Simulation summary

GaF3 (space group Cmcm) | r²SCAN | specific isochoric heat capacity c_v at T = 298 K: 0.637 J g⁻¹ K⁻¹
rhombohedral LiOsF6 (space group R-3), at 300 K | r²SCAN | κ_L along a in a single 100 nm grain: 1.4 W/m·K | b-axis κ_ph within one 100 nm crystallite: 1.4 W/m·K | intragranular κ_lat along the c axis (grain size 100 nm): 1.5 W/m·K
monoclinic MgSn2F6 (space group P2_1/c) | r²SCAN | ε_inf: 2.44 | ε_ionic: 3.13 | real part of the refractive index: 1.56 | birefringence: 0.035 | sub-gap reflectivity R: 0.048 | electronic polarizability: 12.9 Å³ per formula unit
LuCuO2 (space group P63/mmc), electrons | HSE06 with spin–orbit coupling | (S²σ/τ)_max at T = 300 K subject to abs(S) ≥ 100 μV/K: 11 ×10¹⁰ W/(m K² s)
tetragonal Sr2Ca2As2O (space group I4/mmm) | r²SCAN with spin–orbit coupling | thermopower S (undoped, T = 900 K): -337 μV K⁻¹
Cs3(B12H12)Cl (space group R-3m), holes | r²SCAN with spin–orbit coupling | 300 K Seebeck coefficient when doped to 1e+18 carriers per cubic centimeter: 773 μV K⁻¹ | 300 K Seebeck coefficient when doped to 1e+19 carriers per cubic centimeter: 574 μV K⁻¹ | 300 K Seebeck coefficient when doped to 1e+20 carriers per cubic centimeter: 376 μV K⁻¹ | 300 K Seebeck coefficient when doped to 1e+21 carriers per cubic centimeter: 180 μV K⁻¹
orthorhombic SnO(SeO3) (space group Ima2) | r²SCAN | r.m.s. amplitude of vibration of oxygen parallel to the a axis at 298 K: 0.112 angstrom | rms vibrational amplitude of O in the b direction at 298 K: 0.135 angstrom | rms thermal displacement of O atoms parallel to c at 298 K: 0.119 angstrom
rhombohedral ordered In0.2Ga0.8Sb (space group R3m) | HSE06 with spin–orbit coupling | intrinsic Seebeck coefficient along the a axis at 300 K: -263 μV K⁻¹ | intrinsic Seebeck coefficient along the a axis at 600 K: -178 μV K⁻¹ | intrinsic Seebeck coefficient along the a axis at 900 K: -178 μV K⁻¹ | Seebeck coefficient S_c of the undoped material at 300 K: -445 μV K⁻¹ | Seebeck coefficient S_c of the undoped material at 600 K: -256 μV K⁻¹ | Seebeck coefficient S_c of the undoped material at 900 K: -238 μV K⁻¹
trigonal LuCuS2 (space group P3m1) | r²SCAN | convex hull distance ΔE_hull: 0.0 meV atom⁻¹ | cohesive energy per atom: 5.09 eV/atom | crystal density: 6.49 g cm⁻³
triclinic Ag9BS6 (space group P1), hole carriers | HSE06 with spin–orbit coupling | 600 K Seebeck coefficient when doped to 1e+18 carriers per cubic centimeter: 713 μV K⁻¹ | 600 K Seebeck coefficient when doped to 1e+19 carriers per cubic centimeter: 515 μV K⁻¹ | 600 K Seebeck coefficient when doped to 1e+20 carriers per cubic centimeter: 320 μV K⁻¹ | 600 K Seebeck coefficient when doped to 1e+21 carriers per cubic centimeter: 144 μV K⁻¹
hexagonal La2O2S, at 300 K | r²SCAN | wavenumber below which vibrational modes carry 50% of the heat current: 60 1/cm | wavenumber below which vibrational modes carry 90% of the heat current: 132 1/cm
monoclinic Sr3B6O11F2 (space group P2_1), hole carriers | r²SCAN with spin–orbit coupling (remark: The holes are so heavy that they may hop rather than move in bands, which the calculation assumes) | peak τ-scaled power factor σS²/τ at 300 K: 1.9 ×10¹⁰ W/(m K² s) | peak τ-scaled power factor σS²/τ at 600 K: 1.2 ×10¹⁰ W/(m K² s) | peak τ-scaled power factor σS²/τ at 900 K: 0.91 ×10¹⁰ W/(m K² s)
orthorhombic Ba2TaAs3 (space group Cmcm), at 600 K | r²SCAN+rVV10 | median heat-carrier MFP: 8.2 nm | v_median of heat-carrying phonons: 1.8 km s⁻¹ | median relaxation time τ of the heat carriers: 4.7 ps
tetragonal ordered GaSb0.75As0.25 (space group I-42m), hole carriers | HSE06 with spin–orbit coupling | 300 K Seebeck coefficient when doped to 1e+18 carriers per cubic centimeter: 397 μV K⁻¹ | 300 K Seebeck coefficient when doped to 1e+19 carriers per cubic centimeter: 208 μV K⁻¹ | 300 K Seebeck coefficient when doped to 1e+20 carriers per cubic centimeter: 73 μV K⁻¹
double perovskite Sr2CoNbO6 (space group Fm-3m), hole carriers | r²SCAN+U with spin–orbit coupling | 900 K Seebeck coefficient when doped to 1e+18 carriers per cubic centimeter: 926 μV K⁻¹ | 900 K Seebeck coefficient when doped to 1e+19 carriers per cubic centimeter: 727 μV K⁻¹ | 900 K Seebeck coefficient when doped to 1e+20 carriers per cubic centimeter: 529 μV K⁻¹ | 900 K Seebeck coefficient when doped to 1e+21 carriers per cubic centimeter: 330 μV K⁻¹
rhombohedral Ba2AlRuO6 (space group R-3m), at 300 K | r²SCAN | phonon frequency at 50% of cumulative κ_lat (grain size 100 nm): 77 1/cm | phonon frequency at 90% of cumulative κ_lat (grain size 100 nm): 301 1/cm